Computed values

Calculations on the La–Sn complex (La$_\text{Hf}$–Sn$_\text{Hf}$) in monoclinic hafnium oxide with DFT (r2SCAN) yield a binding energy of the complex (> 0 is attractive) for La$_\text{Hf}$ (q = 0) + Sn$_\text{Hf}$ (q = 0) ⇌ (La$_\text{Hf}$–Sn$_\text{Hf}$) (q = 0) of 0.41 eV, a binding energy of the complex (> 0 is attractive) for La$_\text{Hf}$ (q = -1) + Sn$_\text{Hf}$ (q = 0) ⇌ (La$_\text{Hf}$–Sn$_\text{Hf}$) (q = -1) of 0.18 eV and a binding energy of the complex (> 0 is attractive) for La$_\text{Hf}$ (q = -1) + Sn$_\text{Hf}$ (q = -2) ⇌ (La$_\text{Hf}$–Sn$_\text{Hf}$) (q = -3) of -0.14 eV.